Simulation summary

- GaAs (F-43m), ordered alloy with Te on 1 of 8 As sites, neutral Ga8As7Te cell of symmetry F-43m, in tension along [111], other stresses relaxed: PBEsol (remark: not checked against measurements; earlier instabilities weren't tested) ideal tensile strength (ITS, first local maximum in true stress) 10.3 GPa, ε<sub>eng</sub> at peak tensile stress 16 %, solute-induced relative change in the host's ideal strength in tension -19.7 %
- Σ17 (410)[001] symmetric tilt grain boundary in fcc Cu, elongated perpendicular to the interface at 0 K, in-plane lattice constrained, 54-site bicrystal, least width 3.6 Å, interfaces separated by 12 Å, 450 eV cutoff: PBEsol (remark: not checked against measurements; usually a few % past an instability) σ<sub>ideal</sub> (peak normal tensile stress) 16.6 GPa
- AlN (aluminum nitride) (No. 186), ordered alloy formed by replacing 1 out of every 8 Al atoms with B, wurtzite phase, neutral Al<sub>7</sub>BN<sub>8</sub> cell with P3m1 symmetry, under uniaxial tensile stress in the [0001] direction: HSE06 on r2SCAN geometries (remark: not checked against measurements; the structure may change to another form before the highest stress; earlier instabilities weren't tested) ideal tensile strength (ITS) estimate at the critical strain from r2SCAN 33.7 GPa
- a perfect crystal of fcc Au, pulled normal to (111) at 0 K with the lateral lattice held and no shear, in its smallest cell, which allows no slip: RPBE (remark: not checked against measurements) σ<sub>ideal</sub> (peak normal tensile stress) 9.9 GPa